Simulation summary

Task: estimate the r2SCAN+rVV10 result for tetragonal C8H24FeGe4N2S10 (#82).
Answer: ratio of bulk modulus to shear modulus 1.95, longitudinal elastic wave velocity (v_l) 3.83 km s⁻¹, transverse sound velocity 2.12 km s⁻¹, v_m 2.36 km s⁻¹, T_D 301 K and minimal lattice thermal conductivity (k_min) 0.82 W/m-K

Q: What does r2SCAN+rVV10 give for triclinic Sc(NO3)2(OH)·3H2O (#2)?
A: The ratio of bulk modulus to shear modulus is 2.08, the longitudinal elastic wave velocity (v_l) is 4.13 km s⁻¹, the transverse sound velocity is 2.24 km s⁻¹, the v_m is 2.49 km s⁻¹, the T_D is 351 K and the minimal lattice thermal conductivity (k_min) is 1.1 W/m-K.

Q: What does r2SCAN+rVV10 give for monoclinic AuSr2As2 (#12) (remark: metallic, and in good metals electrons carry most of the heat)?
A: The ratio of bulk modulus to shear modulus is 1.80, the longitudinal elastic wave velocity (v_l) is 3.81 km s⁻¹, the transverse sound velocity is 2.15 km s⁻¹, the v_m is 2.39 km s⁻¹, the T_D is 240 K and the minimal lattice thermal conductivity (k_min) is 0.51 W/m-K.

Q: What does r²SCAN give for orthorhombic PtNa2S2 (#36)?
A: The ratio of bulk modulus to shear modulus is 2.41, the longitudinal elastic wave velocity (v_l) is 3.73 km s⁻¹, the transverse sound velocity is 1.93 km s⁻¹, the v_m is 2.16 km s⁻¹, the T_D is 237 K and the minimal lattice thermal conductivity (k_min) is 0.57 W/m-K.